Relaxed structures from a DFT study of gaseous W(CO)4(PMe3); name: tetracarbonyl(trimethylphosphine)tungsten

They can include metastable forms and fragments. An ion may have rearranged or come apart. Learned potentials proposed many of the starting structures.

The neutral form of W(CO)4(PMe3) (7 C, 9 H, 4 O, 1 P and 1 W atoms, singlet), relaxed in ωB97X-D3(BJ):
22
pbc="F F F"
W 0.233 -1.146 -1.299
C 1.275 -2.361 -0.023
O 1.802 -3.055 0.725
C -1.406 -1.839 -0.555
O -2.393 -2.22 -0.077
C 0.22 -2.6 -2.702
O 0.17 -3.442 -3.484
C -0.879 0.063 -2.517
O -1.556 0.728 -3.163
C 0.344 0.038 2.131
P 0.233 0.633 0.415
C 1.54 1.906 0.35
C -1.29 1.628 0.447
H 0.264 0.865 2.853
H 1.3 -0.485 2.279
H -0.469 -0.682 2.309
H 2.526 1.427 0.438
H 1.494 2.429 -0.617
H 1.425 2.642 1.16
H -1.275 2.364 1.266
H -1.408 2.152 -0.512
H -2.15 0.955 0.576

The cation of W(CO)4(PMe3) (7 C, 9 H, 4 O, 1 P and 1 W atoms, charge +1, doublet), relaxed in ωB97X-D3(BJ):
22
pbc="F F F"
W 0.132 -1.154 -1.242
C 1.328 -2.284 0.003
O 1.964 -2.9 0.716
C -1.499 -2.06 -0.548
O -2.436 -2.551 -0.123
C 0.387 -2.541 -2.808
O 0.51 -3.297 -3.642
C -1.036 0.059 -2.432
O -1.704 0.732 -3.058
C 0.271 0.083 2.204
P 0.139 0.658 0.493
C 1.569 1.748 0.244
C -1.301 1.755 0.486
H 0.273 0.938 2.897
H 1.198 -0.491 2.339
H -0.583 -0.568 2.444
H 2.504 1.174 0.327
H 1.522 2.216 -0.751
H 1.574 2.542 1.006
H -1.209 2.515 1.275
H -1.388 2.257 -0.489
H -2.215 1.168 0.66

The anion of W(CO)4(PMe3) (7 C, 9 H, 4 O, 1 P and 1 W atoms, charge -1, doublet), relaxed in ωB97X-D3(BJ):
22
pbc="F F F"
W -0.279 -1.209 -1.26
C -0.869 -2.499 0.183
O -1.231 -3.196 1.051
C -0.38 0.294 -2.61
O -0.459 1.2 -3.348
C -0.292 -2.629 -2.684
O -0.245 -3.454 -3.503
C 1.642 -1.362 -1.079
O 2.808 -1.429 -0.942
C 0.581 -0.053 2.053
P -0.148 0.492 0.466
C 0.909 1.933 0.076
C -1.666 1.336 1.063
H 0.654 0.768 2.785
H 1.582 -0.461 1.849
H -0.035 -0.866 2.466
H 1.916 1.565 -0.166
H 0.511 2.435 -0.818
H 0.965 2.651 0.911
H -1.454 2.082 1.847
H -2.152 1.828 0.207
H -2.358 0.575 1.453

The neutral form of W(CO)3(PMe3) (6 C, 9 H, 3 O, 1 P and 1 W atoms, singlet), relaxed in ωB97X-D3(BJ):
20
pbc="F F F"
W -0.001 -1.943 0.112
C -0.213 -3.908 -0.235
O -0.366 -5.02 -0.499
C 0.595 -1.722 -1.691
O 0.946 -1.543 -2.788
C -1.776 -1.677 -0.549
O -2.847 -1.475 -0.961
C -0.607 1.26 1.889
P 0.23 0.497 0.457
C 1.917 1.185 0.578
C -0.472 1.413 -0.947
H -0.184 0.867 2.825
H -1.676 1.003 1.858
H -0.501 2.356 1.881
H 2.49 0.881 -0.31
H 2.423 0.786 1.47
H 1.901 2.284 0.637
H -0.368 2.5 -0.808
H -1.534 1.151 -1.051
H 0.044 1.106 -1.868

The cation of W(CO)3(PMe3) (6 C, 9 H, 3 O, 1 P and 1 W atoms, charge +1, doublet), relaxed in ωB97X-D3(BJ):
20
pbc="F F F"
W -0.168 -1.879 0.141
C -0.189 -3.969 -0.039
O -0.192 -5.092 -0.186
C 0.711 -1.856 -1.595
O 1.205 -1.796 -2.627
C -1.732 -1.603 -0.995
O -2.624 -1.401 -1.683
C -0.552 1.289 2.007
P 0.109 0.599 0.465
C 1.865 1.055 0.45
C -0.645 1.576 -0.858
H -0.07 0.816 2.875
H -1.636 1.111 2.062
H -0.369 2.373 2.047
H 2.322 0.749 -0.502
H 2.397 0.559 1.275
H 1.973 2.144 0.563
H -0.438 2.646 -0.707
H -1.733 1.417 -0.868
H -0.235 1.261 -1.828

The anion of W(CO)3(PMe3) (6 C, 9 H, 3 O, 1 P and 1 W atoms, charge -1, doublet), relaxed in ωB97X-D3(BJ):
20
pbc="F F F"
W 0.018 -1.945 0.064
C -0.145 -3.931 -0.144
O -0.284 -5.073 -0.341
C 0.476 -1.699 -1.782
O 0.777 -1.518 -2.909
C -1.784 -1.646 -0.517
O -2.896 -1.429 -0.852
C -0.602 1.204 1.857
P 0.248 0.441 0.419
C 1.92 1.186 0.572
C -0.435 1.468 -0.938
H -0.174 0.797 2.784
H -1.666 0.924 1.819
H -0.514 2.303 1.856
H 2.515 0.891 -0.305
H 2.411 0.783 1.47
H 1.88 2.287 0.632
H -0.327 2.55 -0.752
H -1.498 1.213 -1.062
H 0.08 1.196 -1.871
